TaWS3Se, Br substituting for Se in a sheet, 16.7% Br
functional: LDA
density of electronic states g(E) within roughly 0.4 eV on either side of the Fermi level: 0.410 states/eV per atom

CdB4Sn (space group Pmmm), neutral N interstitial, 24-atom cell
functional: r2SCAN
density of electronic states g(E) within roughly 0.4 eV on either side of the Fermi level: 0.202 states/eV per atom

trigonal ordered TiS1.5Se0.5 (space group No. 156), neutral vacant S site (site 3 of 3), 24-site supercell
functional: PBE+D3(BJ)
remark: doubtful
density of electronic states g(E) within roughly 0.4 eV on either side of the Fermi level: 0.461 states/eV per atom

hexagonal Hf4AlN3 (space group No. 194), neutral vacant N site (site 1 of 2), 48-site supercell
functional: PBE
density of electronic states g(E) within roughly 0.4 eV on either side of the Fermi level: 0.315 states/eV per atom

orthorhombic TaNbCN (space group No. 25)
functional: PBE
density of electronic states g(E) within roughly 0.4 eV on either side of the Fermi level: 0.529 states/eV per atom
VRH shear modulus G: 184.1 GPa
modulus of elasticity (Hill average): 458.9 GPa
Poisson's ratio (Hill): 0.246

Ta3NbC4 (space group Pm-3m)
functional: LDA
remark: doubtful
density of electronic states g(E) within roughly 0.4 eV on either side of the Fermi level: 0.312 states/eV per atom

tetragonal Ti2CuZnSi4 (space group No. 115), Ta substitutional on Ti, doped with 12.5% tantalum
functional: optB88-vdW
density of electronic states g(E) within roughly 0.4 eV on either side of the Fermi level: 0.229 states/eV per atom

tetragonal HfTaNb2C4 (space group No. 99), neutral vacant Nb site (site 1 of 2), 32-site supercell
functional: PBEsol
density of electronic states g(E) within roughly 0.4 eV on either side of the Fermi level: 0.285 states/eV per atom